{"formula": "Tb3InN", "sg": "Pm-3m", "case": "(110) surface, ending in 2 Tb over TbInN and, on the other side, ending in TbInN over 2 Tb", "xc": "DFT (r2SCAN)", "averaged surface energy E_surf [J m-2]": 1.60, "mean direction-averaged surface stress (tensile positive) [N/m]": 1.2}